Compound, Case, Functional, Result
[CrO2(C2O4)(H2O)] in aqueous solution, "distorted trigonal bipyramidal, singlet, ligand bound by 2 carboxyl O; ligand, in any protonation state: oxalate", B3LYP-D4/C-PCM with no outer waters, O-H bond distance (most positive H) 0.976 Å; zero-point vibrational energy 157.4 kJ mol⁻¹; number of atoms directly bonded to the chromium atom 5
aqueous [Ta(H3SiO4)2(OH)4]⁻, "octahedral, singlet, ligand bound by 2 O, protonated at O ×6; ligand, in any protonation state: silicate", B3LYP-D4/C-PCM with no outer waters, O-H bond distance (most positive H) 0.969 Å; zero-point vibrational energy 387.9 kJ mol⁻¹; number of atoms directly bonded to the tantalum atom 6
[Rh(C2H4NO2)(H2O)4]2+ (solvent: water), "octahedral, singlet, ligand bound by 1 amine N and 1 carboxyl O; ligand, in any protonation state: glycinate", B3LYP-D4/C-PCM with no outer waters, O-H bond distance (most positive H) 0.975 Å; zero-point vibrational energy 460.1 kJ mol⁻¹; number of atoms directly bonded to the rhodium atom 6
[Mn(C6H5O7)(H2O)3] in aqueous solution, "octahedral, quintet, ligand bound by 1 alcohol O and 2 carboxyl O, protonated at carboxyl O; ligand, in any protonation state: citrate", B3LYP-D4/C-PCM with no outer waters, O-H bond distance (most positive H) 0.973 Å; zero-point vibrational energy 504.8 kJ mol⁻¹; number of atoms directly bonded to the manganese atom 6
[Pt(C3H4N2)(OH)4(H2O)] in aqueous solution, "octahedral, singlet, ligand bound by 1 ring N, protonated at ring N; ligand, in any protonation state: imidazole", B3LYP-D4/C-PCM with no outer waters, O-H bond distance (most positive H) 0.976 Å; zero-point vibrational energy 401.3 kJ mol⁻¹; number of atoms directly bonded to the platinum atom 6
aqueous [Fe(C6H15NO3)(H2O)5]³⁺ ion, "octahedral, sextet, ligand bound by 1 alcohol O, protonated at alcohol O ×2 and amine N; ligand, in any protonation state: triethanolamine", B3LYP-D4/C-PCM with no outer waters, O-H bond distance (most positive H) 0.972 Å; zero-point vibrational energy 921.9 kJ mol⁻¹; number of atoms directly bonded to the iron atom 6
[GeCl(OH)2]⁻ anion in water, "trigonal pyramidal, singlet", B3LYP-D4/C-PCM with no outer waters, O-H bond distance (most positive H) 0.970 Å; zero-point vibrational energy 68.4 kJ mol⁻¹; number of atoms directly bonded to the germanium atom 3
monocation [VO(H3SiO4)2(H2O)3]⁺ in water solution, "distorted octahedral, singlet, ligand bound by 2 O, protonated at O ×6; ligand, in any protonation state: silicate", B3LYP-D4/C-PCM with no outer waters, O-H bond distance (most positive H) 0.973 Å; zero-point vibrational energy 463.2 kJ mol⁻¹; number of atoms directly bonded to the vanadium atom 6